Calculated properties

crystal & space group & case & theory & remark & result \\
\hline
amorphous oxide of In and Ga in the atomic ratio 1:1 & - & In atom (neighbours O at 2.06, 2.12, 2.17, 2.19, 2.30 and 2.45 Å; nearest metal In at 3.16 Å; 5.32 Å from the defect) at an O vacancy (charge +1; the missing O was bonded to 2 In and 1 Ga; nearest metals In at 2.0 Å, Ga at 3.1 Å, In at 3.1 Å, Ga at 3.2 Å and Ga at 3.2 Å) & LAK on r2SCAN geometries & not checked against measurements; a learned potential made the glass; the isotropic part lacks core polarization; this form is never the stable one in HSE06 & isotropic hyperfine parameter a for In-115 46.2 MHz; A_min(¹¹⁵In) (hyperfine principal value of smallest magnitude) 45.5 MHz; ¹¹⁵In hyperfine interaction along the principal axis of second-strongest coupling 45.9 MHz; largest-magnitude principal value of the ¹¹⁵In hyperfine tensor 47.1 MHz \\
wurtzite aluminum nitride & P63mc, No. 186 & palladium interstitial defect & r2SCAN with HSE06 band edges & a lower state may be missing & zero-phonon line (ZPL) for electron capture at q = +1 3.68 eV; relaxation energy E_rel (electron capture, initial charge +1) 0.78 eV; mean phonon energy Eph for capture of an electron by the +1 charge state 73 meV; Huang–Rhys factor S (lower bound, electron capture, q = +1) 10.7; classical ΔEb for nonradiative electron capture at charge +1 2.67 eV; full width at half maximum of the emission band at 300 K for electron capture at charge +1 0.60 eV \\
InGaZnO4 (amorphous, quench rate = 3 K/ps) & - & O atom (bonded to 2 In and 1 Ga; to 3 In and 1 Ga without the defect; 3.45 Å from the defect) at an O vacancy (charge 0; the missing O was bonded to 3 In; nearest metals In at 1.7 Å, In at 2.1 Å, In at 2.4 Å, Ga at 2.9 Å and Ga at 3.5 Å) & LAK on r2SCAN geometries & such values missed their lab check; a learned potential made the glass & ¹⁷O quadrupole coupling C_Q (eQV_zz/h) 3.03 MHz \\
gas-phase reaction V(NHtBu)4 → V(NHtBu)3 + NHtBu & - & - & ωB97M-V//PBE0-D3(BJ) & not checked against measurements & BDE at 298 K 294.8 kJ mol⁻¹; ΔG_rxn at 298 K and 1 bar 230 kJ mol⁻¹; ΔG_rxn at 500 K and 1 bar 185 kJ mol⁻¹; ΔG_rxn at 700 K and 1 bar 140 kJ mol⁻¹ \\